{"formula": "MgCd₂ZnTe₄", "sg": "No. 8", "xc": "PBEsol", "remark": "doubtful", "static dielectric constant": 10.5}